With DFT-HSE06, we obtain for Be2Sn2P3Bi (C2) a ⟨d_NN⟩ (Bi site, 2-fold coordination) of 2.492 Å.